r2SCAN gives the (010) facet of monoclinic La2O12Sr3Te2 (P2_1/c) a surface energy per unit area of 1.0 J m⁻².
r2SCAN predicts that Zr3Ge4SbTe (Amm2) has a crystallographic density Dx of 7.15 g cm⁻³, an energy relative to competing phases of -4 meV atom⁻¹, an energy of cohesion of 4.88 eV atom⁻¹ and a density of states at the Fermi level of 0.18 per eV per atom.